Computed values

tetragonal Zr₅RuFe₄(110) surface in P4/mmm, tetragonal, 6.7 Å film
functional: DFT (PBEsol)
density of states within about 0.2 eV of the Fermi energy: 1.250 states/eV per atom
spin polarisation near the Fermi level: -42.14 %
largest atomic spin magnetic moment: 1.365 μ_B